DFT results

Within HSE06, H-containing P_Si complex near the SiO2/Si(001) interface (model no. 3) (7.7 Å into the Si from interface 1) (remark: one site in one model; this method missed its lab check) is found to have an isotropic P-31 hyperfine coupling of the atom with the largest spin density, charge state +1 of 465.1 MHz.
the P_Si–H complex near the interface between SiO2 and the polar faces of 4H-SiC (5.8 Å into the 4H-SiC from interface 1, the Si face, (0001), of 4H-SiC against SiO2) was studied in HSE06 (remark: one site in one model; this method missed its lab check), where its isotropic P-31 hyperfine coupling of the atom with the largest spin density, charge state +1 equals 378.7 MHz.